{"compound": "Ag3OF", "space_group": "C2/m", "method": "r²SCAN", "interband ε2 (0.5 eV)": 0.62, "interband ε2 (0.75 eV)": 2.4, "interband ε2 (1 eV)": 2.0, "interband ε2 (1.25 eV)": 2.6, "interband ε2 (1.5 eV)": 3.9, "interband ε2 (2 eV)": 4.6}
{"compound": "Sc3CO2", "space_group": "Immm, #71", "method": "r²SCAN", "interband ε2 (3 eV)": 4.3, "interband ε2 (5 eV)": 6.1}
{"compound": "Rb2BaBi2O7", "space_group": "I4/mmm", "method": "r²SCAN", "interband ε2 (3 eV)": 1.6, "interband ε2 (5 eV)": 2.1}
{"compound": "BaSrMg2Ge2", "space_group": "P4mm, #99", "method": "r²SCAN", "interband ε2 (0.5 eV)": 3.5, "interband ε2 (0.75 eV)": 3.1, "interband ε2 (1 eV)": 3.9, "interband ε2 (1.25 eV)": 4.5, "interband ε2 (1.5 eV)": 6.3, "interband ε2 (2 eV)": 16}
{"compound": "beta-strontium disilicide", "space_group": "I41/amd, #141", "method": "r²SCAN", "interband ε2 (3 eV)": 9.8, "interband ε2 (5 eV)": 7.8}
{"compound": "LaRhPd4", "space_group": "Cmmm, #65", "method": "r²SCAN", "interband ε2 (0.5 eV)": 62, "interband ε2 (0.75 eV)": 36, "interband ε2 (1 eV)": 32, "interband ε2 (1.25 eV)": 35, "interband ε2 (1.5 eV)": 28, "interband ε2 (2 eV)": 21}
{"compound": "ZrNbNiP", "space_group": "P21/m, #11", "method": "r²SCAN", "interband ε2 (0.5 eV)": 50, "interband ε2 (0.75 eV)": 37, "interband ε2 (1 eV)": 31, "interband ε2 (1.25 eV)": 27, "interband ε2 (1.5 eV)": 22, "interband ε2 (2 eV)": 19}
{"compound": "PtAg4", "space_group": "R-3m, #166", "method": "r²SCAN", "interband ε2 (3 eV)": 5.3, "interband ε2 (5 eV)": 4.7}
{"compound": "Ca2Rh5ZnAs2", "space_group": "P4/mbm", "method": "r²SCAN", "interband ε2 (3 eV)": 10, "interband ε2 (5 eV)": 6.9}
{"compound": "Mg6NiCu", "space_group": "Amm2, #38", "method": "r²SCAN", "interband ε2 (3 eV)": 7.2, "interband ε2 (5 eV)": 1.9}
{"compound": "Ba2LaS3", "space_group": "C2/m, #12", "method": "r2SCAN+rVV10", "interband ε2 (0.5 eV)": 1.3, "interband ε2 (0.75 eV)": 0.57, "interband ε2 (1 eV)": 0.36, "interband ε2 (1.25 eV)": 0.25, "interband ε2 (1.5 eV)": 0.58, "interband ε2 (2 eV)": 0.80}
{"compound": "CaIr2Ga2", "space_group": "I4/mmm, #139", "method": "r²SCAN", "interband ε2 (0.5 eV)": 53, "interband ε2 (0.75 eV)": 27, "interband ε2 (1 eV)": 16, "interband ε2 (1.25 eV)": 16, "interband ε2 (1.5 eV)": 20, "interband ε2 (2 eV)": 28}